Computed values

DFT (PBEsol) run on β-Si3N4, +1.6% biaxial strain in the (11-20) plane finished: static dielectric constant = 8.4 [lab value: unstrained Si3N4 (P63/m): static permittivity = 7.9 (ceramic, hot-pressed, at 10 GHz)]
DFT (PBEsol) run on ScYTa2O8 [C2] finished: density = 7.525 g/cm³, mean distance to the nearest neighbour = 1.952 Å, lattice constant a = 6.821 Å, lattice constant b = 10.71 Å, lattice constant c = 4.981 Å, β of the conventional cell = 130.8 °
MACE-MPA-0 (machine-learned potential) run on Hf2S3Se [Imm2] finished: bulk modulus = 37 GPa
LDA (VWN) run on La2RuAlO6 [R-3], -1% uniaxial strain along [0001] finished: density of states within about 0.2 eV of the Fermi level = 0.475 states/eV per atom, spin polarisation near the Fermi level = -75.59 %, largest spin moment on one atom = 0.596 μB
MACE-MPA-0 (machine-learned potential) run on In2ScLaO6 [P-6m2] finished: shear modulus (Hill average) = 16.85 GPa, Young's modulus (Hill average) = 48.32 GPa, elastic constant C11 = 176.8 GPa, elastic constant C12 = 170.4 GPa, elastic constant C13 = 65.15 GPa, elastic constant C33 = 173.3 GPa
optB88-vdW run on 2H-WSe2 [P63/mmc], -1% uniaxial strain along [1-100] finished: computed smallest direct gap = 1.637 eV [lab value: unstrained WSe2 (2H, P63/mmc): smallest direct gap = 1.78 eV (single crystal, 117 K, A exciton series limit, n = 2 to 5, thickness above 200 nm, exciton absorption series)]
PET-OMat-S (machine-learned potential) run on MoTe2, isolated sheet, +1% biaxial strain in its plane finished: lowest optical phonon at the zone centre (negative if imaginary) = 114.2 cm⁻¹
DFT (PBEsol) run on AgCu2Al [R-3m], at 4.5 GPa finished: density of states within about 0.2 eV of the Fermi level = 0.258 states/eV per atom